Within PBEsol, Cd2HfSiO6 (Cm) is found to have an average ε∞ of 4.979 and a mean long-wavelength refractive index of 2.231.
Within PBE, Si3Ge3N8 (R-3m) is found to have an average ε∞ of 6.103.
Within PBEsol, MgCdGe2P4 (I-4) is found to have an average ε∞ of 11.05 and a mean long-wavelength refractive index of 3.325.
Within PBE+D3(BJ), WSeS (Cm) is found to have an average ε∞ of 12.51 and a mean long-wavelength refractive index of 3.537.